Computed values

- ordered Ba₁.₅Ca₁.₅SrTa₂O₉ [P6̄, hexagonal]: DFT-HSE06 computed band gap 5.4 eV